According to r²SCAN+rVV10, a vacuum-separated HfO2 (100) slab containing 6 cation planes and constructed from the antipolar orthorhombic structure (space group Pbca) (O exchanged for NH on both surfaces at 2 per 26 Å² each, indexed to lattice parameters 10.0, 5.2 and 5.0 Å) (remark: not checked against measurements) has a mean bond length in cation layer 1 (counted from the surface, mean of both faces) of 2.094 Å, a mean bond length in cation layer 2 (counted from the surface, mean of both faces) of 2.137 Å and a mean bond length in cation layer 3 (counted from the surface, mean of both faces) of 2.134 Å.
According to r²SCAN+rVV10, a substrate-free ZrO2 film 6 cation layers thick, cut parallel to the (010) plane of the monoclinic P21/c crystal (1 HCl(ads) per side per cell, cell area 27 Å²) (remark: not checked against measurements) has a mean bond length in cation layer 1 (counted from the surface, mean of both faces) of 2.175 Å, a mean bond length in cation layer 2 (counted from the surface, mean of both faces) of 2.139 Å and a mean bond length in cation layer 3 (counted from the surface, mean of both faces) of 2.143 Å.
At the r²SCAN+rVV10 level, a free-standing Hf0.5Zr0.5O2 slab (parent phase: tetragonal P42/nmc, orientation: (110), cation layers: 6) (indexed on a 3.6 × 3.6 × 5.2 Å cell, Hf and Zr in alternate planes, in-plane lattice relaxed, with areas as cut, bare) (remark: not checked against measurements) shows a mean bond length in cation layer 1 (counted from the surface, mean of both faces) of 2.064 Å, a mean bond length in cation layer 2 (counted from the surface, mean of both faces) of 2.141 Å and a mean bond length in cation layer 3 (counted from the surface, mean of both faces) of 2.152 Å.